First-principles data

Formula	Space group	System	Method	Result
monoclinic C8H24Al2N2	P21/c	-	HSE06+D3	computed direct band gap 6.769 eV
monoclinic Ti4Ru6Bi2SbAs	Cm	-1% biaxial strain in the (001) plane	r²SCAN	strain energy Es 3.566 meV/atom; average in-plane normal stress (+ tensile, − compressive) -3.162 GPa